DFT results

tetragonal Mg9In2Al [P4/mmm], Al_{i}⁰ defect, 48-atom cell, from the pure elements | PET-OMAD-S (machine-learned potential) | formation energy 1.49 eV
rhombohedral Cs4ZnAs2 [R-3m], V_{Zn}⁰ defect, 28-atom cell, from the pure elements | hybrid DFT (HSE06) (remark: doubtful: it includes the strain energy of another functional's geometry) | formation energy 1.70 eV
cubic TaRhCu4 [F-43m], H_{i}⁰ defect, 24-atom cell, from the pure elements | N12 (remark: doubtful: it includes the strain energy of another functional's geometry) | formation energy 0.35 eV
tetragonal Rh5Ni2 [I4/mmm], Ni_{Rh}⁰ defect (site 1 of 3), 35-atom cell, Ni-rich | DFT (r2SCAN) (remark: doubtful) | formation energy 0.26 eV
monoclinic Al3B3N5P [Cm], Al_{B}⁰ defect (next to 3 N), 36-atom cell, from the pure elements | DFT (LDA) (remark: doubtful: it includes the strain energy of another functional's geometry) | formation energy -1.88 eV
tetragonal Rb2ZrBr6 [I4/m], Ar_{i}⁰ defect, 36-atom cell, from the pure elements | SevenNet-0 (machine-learned potential) | formation energy 0.21 eV
CdHgZn2Te4 [Amm2], neutral Cd vacancy, 32-atom cell, from the pure elements | PET-OMat-S (machine-learned potential) | formation energy 2.01 eV
Ba5Ga5Si [P-6m2], neutral Si-on-Ga antisite (4-fold site), 33-atom cell, from the pure elements | r2SCAN+SOC (remark: doubtful: it includes the strain energy of another functional's geometry) | formation energy 0.25 eV
trigonal Y3Rh2AuIn3 [P31m], Au_{Rh}⁰ defect, 27-atom cell, from the pure elements | hybrid DFT (HSE06) (remark: doubtful: it includes the strain energy of another functional's geometry) | formation energy -0.04 eV
monoclinic InAlS3 [C2/m], Al_{i}⁰ defect, 30-atom cell, from the pure elements | SevenNet-0+D3(BJ) (machine-learned potential) (remark: doubtful) | formation energy -1.80 eV
rhombohedral Ta2W3 [R-3m], V_{W}⁰ defect (next to 4 Ta and 4 W), 35-atom cell, Ta-rich | r2SCAN+SOC | formation energy 4.18 eV
trigonal potassium hexafluoropalladate(IV) [P-3m1], Pd_{i}⁰ defect, 27-atom cell, from the pure elements | SevenNet-l3i5 (machine-learned potential) | formation energy 1.11 eV
trigonal TiMoAlN [P-3m1], V_{Mo}⁰ defect, 32-atom cell, from the pure elements | hybrid DFT (HSE06) (remark: doubtful: it includes the strain energy of another functional's geometry) | formation energy 0.24 eV
HgZn2S2Se [R3m], neutral Zn-on-Hg antisite, 24-atom cell, from the pure elements | vdW-DF-C09 (remark: doubtful: it includes the strain energy of another functional's geometry) | formation energy -1.06 eV
tetragonal SnSi13 [I-4m2], V_{Si}⁰ defect (site 3 of 7), 28-atom cell, Sn-rich | SevenNet-l3i5 (machine-learned potential) | formation energy 2.73 eV
orthorhombic ordered W0.5Mo0.5Rh [Pmm2], Rh_{Mo}⁰ defect, 32-atom cell, from the pure elements | hybrid DFT (HSE06) (remark: doubtful: it includes the strain energy of another functional's geometry) | formation energy -0.56 eV
trigonal ordered Sn0.25Si0.25Ge0.5 [P3m1], Si_{Ge}⁰ defect (site 4 of 4), 32-atom cell, from the pure elements | DFT (r2SCAN) | formation energy 0.09 eV
monoclinic Ge7S2SeTe4 [Cm], S_{Ge}⁰ defect (site 7 of 7), 42-atom cell, from the pure elements | hybrid DFT (HSE06) (remark: doubtful: it includes the strain energy of another functional's geometry) | formation energy 1.24 eV
triclinic AsSeS [P1], V_{As}⁰ defect (site 2 of 2), 36-atom cell, from the pure elements | r2SCAN+D3(BJ) (remark: doubtful) | formation energy 1.16 eV
orthorhombic Tl2SnTe5 [Fmmm], Te_{Tl}⁰ defect (next to 12 Te and 2 Tl), 32-atom cell, from the pure elements | hybrid DFT (HSE06) (remark: doubtful: it includes the strain energy of another functional's geometry) | formation energy 2.17 eV
Mo9Pt2Ag [P2/m], neutral Ag-on-Pt antisite, 24-atom cell, from the pure elements | optB88-vdW (remark: doubtful: it includes the strain energy of another functional's geometry) | formation energy 2.26 eV
La2RhSi3 [P6/mmm], neutral Rh vacancy, 24-atom cell, from the pure elements | SevenNet-0 (machine-learned potential) | formation energy 1.90 eV
monoclinic ordered Cd0.5Zn0.5O [Cm], V_{O}⁰ defect (site 7 of 8), 32-atom cell, from the pure elements | r2SCAN+D3(BJ)-ATM (remark: doubtful: it includes the strain energy of another functional's geometry) | formation energy 2.60 eV
RuRh5Pd2 [I4/mmm], neutral Pd-on-Rh antisite (next to 4 Pd, 6 Rh and 2 Ru), 32-atom cell, from the pure elements | hybrid DFT (HSE06) (remark: doubtful: it includes the strain energy of another functional's geometry) | formation energy 0.03 eV
Ca3Pt2Rh2Ge4 [Immm], neutral Ca vacancy (12-fold site), 33-atom cell, from the pure elements | DFT (r2SCAN) | formation energy 3.57 eV
Hf4PdCu [Cmmm], neutral Pd-on-Cu antisite, 36-atom cell, from the pure elements | hybrid DFT (HSE06) (remark: doubtful: it includes the strain energy of another functional's geometry) | formation energy -1.26 eV
tetragonal MgCd6ZnSe8 [I-4m2], O_{i}⁰ defect, 32-atom cell, from the pure elements | r2SCAN+D3(BJ)-ATM | formation energy -0.23 eV
orthorhombic MnZnSnSe4 [Imma], Se_{i}⁰ defect, 28-atom cell, from the pure elements | hybrid DFT (HSE06) (remark: doubtful: it includes the strain energy of another functional's geometry) | formation energy 2.02 eV
orthorhombic Si2CGe [Pmm2], V_{Ge}⁰ defect (site 3 of 3), 48-atom cell, from the pure elements | DFT-PBEsol | formation energy -0.32 eV
TeSe2, V_{Te}⁰ defect in a sheet, 36-atom cell, Se-rich | PBEsol+D3 (remark: doubtful: it includes the strain energy of another functional's geometry) | formation energy 3.96 eV
hexagonal TiMo3Te8 [P-6m2], Ti_{i}⁰ defect, 36-atom cell, from the pure elements | PET-OMAD-S (machine-learned potential) (remark: doubtful: it includes the strain energy of another functional's geometry) | formation energy 1.09 eV
rhombohedral Ba2PbB6O12 [R-3], Pb_{i}⁰ defect, 42-atom cell, from the pure elements | MACE-MPA-0 (machine-learned potential) | formation energy 2.26 eV